DFT results

When the etch step *NH + HBr(g) → Br (on 1 Ti) + *NH-H (HBr splitting its H-Br bond; once the site has reacted with 1 HBr) on bare TiN(100) surface (1.16 nm² cell) is calculated with rev-vdW-DF2//r2SCAN+rVV10 (remark: not checked against measurements), the initial-state adsorption energy E_ads (negative values indicate binding) is -0.65 eV and the reaction energy from the separated reactants to the product is -0.55 eV. We ran ωB97M-V//r2SCAN+rVV10 with a CCSD(T) cluster correction on the reaction Si2H6(g) + H* → SiH3* + SiH4(g) (exchange with a surface group; the molecule's Si atom gives one of its own H atoms to the leaving group, and takes the surface's) at a surface Si atom on H-covered Si(001)-(2×1) whose reaction site has one Ge atom directly underneath (2.36 nm² cell) (remark: not checked against measurements) and found that its binding energy before reaction (negative if bound) is -0.47 eV, its reaction energy ΔE, separated reactants → separated products is -0.34 eV, its energy of the adsorbed products relative to the separated reactants, before desorption is -0.52 eV and its ΔE_des of the gaseous product is 0.18 eV. When the etch step (*O)SiF3 + HBr(g) → *OH + SiBrF3(g) (HBr breaking the last Si-O back bond; once the site has reacted with 1 HF) on α-quartz SiO2(0001) with 9.7 geminal silanols per nm² (1.44 nm² cell) is calculated with r2SCAN+rVV10 (remark: not checked against measurements), the binding energy of the reactant to the surface (negative if bound) is -0.26 eV, the overall reaction energy (isolated reactants to isolated products) is 0.43 eV, the reaction energy before product desorption (relative to isolated reactants) is -0.07 eV and the E_des of the gaseous product is 0.50 eV. When the reaction NH3(g) → NH2* + H* (dissociative adsorption; NH2 goes to the Si adatom and H to the Si rest atom) at an adatom and the nearest rest atom (bare Si and bare Si) on clean Si(111)-2×2 with adatoms (1.54 nm² cell) is calculated with RPBE//r2SCAN+rVV10 (remark: not checked against measurements; the surface has already gained unpaired spins), the initial-state adsorption energy ΔE_ads (negative if energetically favourable) is -0.41 eV.